DFT results

[HSE06 on r2SCAN geometries] Si(111), with one H on each top Si atom, then modified (H replaced by F: 0.9 per nm²), recoil ejection of F from the surface, kick along the outward normal to the F atom, which has 1 F-Si bond to the surface and is outermost, 1.15 nm² cell at 0 K (remark: the same calculation in r2SCAN missed its lab check on differences between elements' cohesive energies): unrelaxed binding energy of F (cost of removal as a neutral atom, all atoms fixed) = 5.71 eV